First-principles data

crystal  space group  method  result
lithium terbium dysprosium telluride (Li₄Tb₃DyTe₈)  R3̄m, rhombohedral  r²SCAN+rVV10 shifted to the HSE06 gap  refractive index for 589 nm light polarised normal to the c axis 3.28; refractive index at 589 nm for light polarized along c 3.01
lutetium cobalt silicide (Lu₂Co₃Si₅)  C2/c, monoclinic  r2SCAN meta-GGA  bulk modulus B_0 156 GPa
SmZn₂ intermetallic  Imma, orthorhombic  r2SCAN meta-GGA  average Bader charge of Sm 1.41 e; average Bader charge of Zn -0.70 e
CrP₃O₉  P2₁/c, monoclinic  r²SCAN+U  max. atomic-sphere spin moment m_s 2.43 μB; avg. spin splitting (VBM − 1 eV to VBM) 0.000 eV; average spin splitting within 1 eV above the conduction band minimum 0.00 eV; energy by which the best altermagnetic configuration is favored over the best non-altermagnetic one 0.1 meV per magnetic atom
potassium zinc manganese chloride (K₂ZnMnCl₆)  R3̄, rhombohedral  r²SCAN+U  electron effective mass m* 0.43 m0
AuIn2Te  R-3m  r²SCAN+rVV10  absorptive part of the interband relative permittivity at 3 eV 11; absorptive part of the interband relative permittivity at 5 eV 4.4
radium gadolinium bismuth oxide (Ra₂GdBiO₆)  R3̄, rhombohedral  r2SCAN meta-GGA  calculated lowest direct bandgap 2.61 eV; calculated E_g (with SOC) 2.45 eV
zirconium iridium arsenide (Zr₆IrAs₂)  P6̄2m, hexagonal  r2SCAN meta-GGA  Zr 4d orbital occupancy per atom 3.1; centroid of the occupied Zr 4d PDOS (E_F = 0) -1.91 eV; Ir 5d orbital occupancy per atom 7.8; centroid of the occupied Ir 5d PDOS (E_F = 0) -3.48 eV; As 4s orbital occupancy per atom 1.5; centroid of the occupied As 4s PDOS (E_F = 0) -11.62 eV
lead uranium fluoride (Pb₂UF₈)  I4/mmm, tetragonal  r²SCAN+U shifted to the HSE06 gap  n_∞ 1.63; clamped-ion dielectric permittivity ε(∞) 2.67; refractive index at 589 nm 1.65; Δn (long-wavelength limit) 0.009; Δn at 589 nm 0.010; Abbe number 48
potassium lithium rhodium chloride (K₂LiRhCl₆)  P3̄m1, trigonal  r²SCAN+rVV10  V/N 24 Å³/atom
copper magnesium tin selenide (Cu₂MgSnSe₄)  I4̄, tetragonal  r2SCAN meta-GGA  hole effective mass in the ab plane 0.92 m0; hole effective mass along the c axis 0.90 m0
thallium bismuth protactinium selenide (Tl₃Bi₃PaSe₈)  R3̄m, rhombohedral  r²SCAN+rVV10  V/N 31 Å³/atom